| Formula | Symmetry | System | Functional | Remark | Result |
|---|---|---|---|---|---|
| monoclinic In₂GaAl₂P₅ | Cm | +0.75% biaxial strain parallel to (100) | GFN1-xTB (tight binding) | - | E_strained − E_unstrained 1.027 meV per atom; direction-averaged in-plane stress σip (positive for tension) 0.926 GPa |
| cuprite (dicopper oxide) | - | +2.4% biaxial strain parallel to (111) | DFT-PBEsol | - | E_strained − E_unstrained 1.148 meV per atom; direction-averaged in-plane stress σip (positive for tension) 0.840 GPa |
| rhombohedral ordered Ge₀.₁₂₅Si₀.₈₇₅ | R3m | -1.5% biaxial strain parallel to (0001) | GFN1-xTB (tight binding) | - | E_strained − E_unstrained 5.690 meV per atom; direction-averaged in-plane stress σip (positive for tension) -2.803 GPa |
| In7P6As | R3m | +1.6% biaxial strain in the (0001) plane, other dimensions held | DFT-PBEsol | - | E_strained − E_unstrained 6.156 meV per atom; direction-averaged in-plane stress σip (positive for tension) 2.334 GPa |
| orthorhombic ordered Hf₀.₅Ti₀.₅Ge | Pmma | -1.2% [001] uniaxial strain | DFT-PBEsol | doubtful | E_strained − E_unstrained 0.861 meV per atom |
| monoclinic Ga₅AlN₆ | Cm | -3.6% (001) biaxial strain, out-of-plane dimension fixed | GFN1-xTB (tight binding) | - | E_strained − E_unstrained 25.89 meV per atom; direction-averaged in-plane stress σip (positive for tension) -9.715 GPa |
| MgCdZn2S4 | P3m1 | +1.5% uniaxial strain along [11-20], other dimensions held | SevenNet-l3i5 (machine-learned potential) | - | E_strained − E_unstrained 1.397 meV per atom; uniaxial stress σ (positive in tension) 1.314 GPa |
| hexagonal Ta₂NbN₃ | P6̄ | +1% biaxial strain parallel to (101̄0) | DFT-PBEsol | - | E_strained − E_unstrained 4.174 meV per atom; direction-averaged in-plane stress σip (positive for tension) 6.098 GPa |
| tetragonal sodium lanthanum titanate | I4̄2m | -2.4% biaxial strain parallel to (100) | DFT-PBE | - | E_strained − E_unstrained 15.95 meV per atom; direction-averaged in-plane stress σip (positive for tension) -9.123 GPa |
| YInTe2Cl2 | - | sheet, +1.2% biaxial strain in its plane | PET-OMAD-S (machine-learned potential) | - | E_strained − E_unstrained 1.444 meV per atom; mean normal membrane stress (tension positive) 0.369 N/m |
| tetragonal Al₃As₂Sb | I4̄m2 | +2% (001) biaxial strain, out-of-plane dimension fixed | DFT-PBE | - | E_strained − E_unstrained 8.371 meV per atom; direction-averaged in-plane stress σip (positive for tension) 2.510 GPa |
| Pb3HfZrTiO9 | P3m1 | +2% biaxial strain in the (0001) plane | PET-MAD-S 1.6 (machine-learned potential) | - | E_strained − E_unstrained 9.807 meV per atom; direction-averaged in-plane stress σip (positive for tension) 5.575 GPa |
| trigonal ordered Ge₀.₆₂₅Si₀.₃₇₅ | P3m1 | -2.4% [0001] uniaxial strain | GFN1-xTB (tight binding) | - | E_strained − E_unstrained 5.224 meV per atom; uniaxial stress σ (positive in tension) -2.976 GPa |
| carbon | - | atomically thin sheet, under an in-plane biaxial strain of +1.6% | DFT-PBEsol | - | E_strained − E_unstrained 17.00 meV per atom; mean normal membrane stress (tension positive) 6.257 N/m |
| monoclinic ordered Mg₀.₃₇₅Zn₀.₆₂₅O | Pm | -1% [001] uniaxial strain | MACE-MPA-0 (machine-learned potential) | - | E_strained − E_unstrained 0.414 meV per atom; uniaxial stress σ (positive in tension) -1.072 GPa |
| titanium(IV) oxide(B) | - | uniaxial ε_[001] = +3.6%, ε⊥ = 0 | GFN1-xTB (tight binding) | - | E_strained − E_unstrained 9.573 meV per atom; uniaxial stress σ (positive in tension) 7.540 GPa |
| Sb | - | sheet, -1% biaxial strain in its plane | DFT-PBEsol | - | E_strained − E_unstrained 2.513 meV per atom; mean normal membrane stress (tension positive) -0.833 N/m |
| trigonal SnSi₅Ge₆ | P3m1 | -3% biaxial strain parallel to (0001) | DFT-r2SCAN | - | E_strained − E_unstrained 24.70 meV per atom; direction-averaged in-plane stress σip (positive for tension) -6.304 GPa |
| tetragonal La₃In₄Cl | I4/mcm | -1.5% biaxial strain parallel to (100) | PET-OMat-S (machine-learned potential) | - | E_strained − E_unstrained 4.627 meV per atom; direction-averaged in-plane stress σip (positive for tension) -1.744 GPa |
| Mg2TiGeO6 | R3 | +1% uniaxial strain along [0001], other dimensions held | rigid-ion Morse (force field) | - | E_strained − E_unstrained 0.890 meV per atom; uniaxial stress σ (positive in tension) 2.763 GPa |
| low cristobalite (silicon(IV) oxide) | - | -1% [001] uniaxial strain | non-SCC DFTB (tight binding) | - | E_strained − E_unstrained 0.157 meV per atom; uniaxial stress σ (positive in tension) -0.369 GPa |
| 4H-elemental silicon | - | +2% biaxial strain parallel to (112̄0) | modified Tersoff (force field) | - | E_strained − E_unstrained 10.03 meV per atom; direction-averaged in-plane stress σip (positive for tension) 3.717 GPa |
| tetragonal ordered Ge₀.₅Si₂.₅N₄ | I4̄ | +1.6% biaxial strain parallel to (001) | PET-OMat-S+D3(BJ) (machine-learned potential) | - | E_strained − E_unstrained 5.606 meV per atom; direction-averaged in-plane stress σip (positive for tension) 5.686 GPa |
| Pb2AlNbO6 | P4/mmm | +2% biaxial strain in the (001) plane | DFT-PBEsol | - | E_strained − E_unstrained 10.44 meV per atom; direction-averaged in-plane stress σip (positive for tension) 6.594 GPa |